Simulation summary

La4SbSn (space group C2/c, monoclinic)
functional: r2SCAN
volume per atom: 34 Å³ per atom